gas-phase reaction Hf(CH3O)3Cp + Si(OH)2(OSiH3)2 → Hf(OSi(OH)(OSiH3)2)(CH3O)2Cp + CH3OH, second reactant: a molecular model of a geminal silanol; surface modeled: silica by ωB97X-D3(BJ) => length of the reacting Hf–O bond in the first reactant 1.94 Å, Hf–O Mayer bond order in the first reactant (reacting bond) 1.02, Hf partial charge in the first reactant (Hirshfeld scheme) 0.73 e, H–O bond length (reacting bond, second reactant) 0.96 Å, Mayer bond index for the H-O bond that reacts in the second reactant 0.93